PBEsol gives cubic Rb$_{2}$AgBiBr$_{6}$ in Fm$\bar{3}$m, no. 225 (+1% uniaxial strain parallel to [111]) a volume per atom of 34.8 Å³ per atom.

SevenNet-l3i5 (machine-learned potential) predicts that tetragonal Sr$_{2}$Pt$_{3}$ZnGe$_{4}$ in P$\bar{4}$m2, no. 115 has a volume per atom of 20.4 Å³ per atom.